Simulation summary

triclinic CsTcH2F8 (space group No. 2) was studied in r²SCAN shifted to the HSE06 gap, where its refractive index at 589 nm in a direction 30° from the b axis equals 1.50, its refractive index at 589 nm at 30° to the c axis equals 1.57 and its index of refraction at 589 nm along a principal axis tilted 26° from a equals 1.60.
Within r²SCAN+rVV10 shifted to the HSE06 gap, monoclinic thallium manganese hafnium selenide Tl2MnHf2Se6 (space group No. 12) is found to have a refractive index at 589 nm at 13° to the c axis of 3.57, an index of refraction at 589 nm along a principal axis tilted 40° from a of 3.72 and a refractive index at 589 nm in a direction 37° from the b axis of 3.83.
Within r²SCAN+U+rVV10 shifted to the HSE06 gap, Cs3CoBr5 (space group I4/mcm) is found to have a n_⊥c (λ = 589 nm) of 1.74 and a n_c(589 nm) of 1.75.
Within r²SCAN shifted to the HSE06 gap, rhombohedral CaHg(CO3)2 (space group No. 148) is found to have a n_⊥c (λ = 589 nm) of 1.87 and a n_c(589 nm) of 1.65.